GaSi3N5 [#12]; DFT-r2SCAN; mass per unit volume 3.69 g/cm³; cohesive energy Ec 5.58 eV/atom
2H-vanadium disulfide; r2SCAN+rVV10; mass per unit volume 3.62 g/cm³; energy above the convex hull of competing phases 14 meV per atom; cohesive energy Ec 4.75 eV/atom
Rh2RuTe6 [#61]; r2SCAN+rVV10; mass per unit volume 8.85 g/cm³; energy above the convex hull of competing phases 24 meV per atom; cohesive energy Ec 4.14 eV/atom; density of states at the Fermi level 0.65 per eV per atom
SrWBS5 [#7]; DFT-r2SCAN; mass per unit volume 4.10 g/cm³; energy above the convex hull of competing phases 138 meV per atom; cohesive energy Ec 4.84 eV/atom
CoSbO3 [#4]; r2SCAN+U+rVV10; mass per unit volume 6.41 g/cm³; energy above the convex hull of competing phases 122 meV per atom
Ta2Mn2Fe2Si5 [#72]; DFT-r2SCAN; mass per unit volume 8.52 g/cm³; energy above the convex hull of competing phases 35 meV per atom; cohesive energy Ec 5.42 eV/atom; density of states at the Fermi level 0.42 per eV per atom
ZrNbFe4 [F-43m]; DFT-PBEsol; mass per unit volume 8.55 g/cm³; energy above the convex hull of competing phases 33 meV per atom; density of states at the Fermi level 1.43 per eV per atom
Sc29Ta8Ag38Al5 [#121]; DFT-r2SCAN; mass per unit volume 7.61 g/cm³; energy above the convex hull of competing phases 58 meV per atom; cohesive energy Ec 4.07 eV/atom; density of states at the Fermi level 0.66 per eV per atom